Compound  Space group  Method  Root mean square Fermi speed [×10⁶ m/s]  Coupling weighted logarithmic mean phonon energy [meV]  Coupling weighted root mean square phonon energy [meV]  Lambda times mean square phonon energy [meV²]  Phonon energy below which half of lambda lies [meV]  Highest phonon energy [meV]
rhombohedral Rh3 Te8  R-3, no. 148  PBEsol+SOC  0.40  13  15  91  13  27
cubic Au5 Ca1  F-43m, no. 216  PBEsol+SOC  0.70  5.3  7.7  24  4.3  28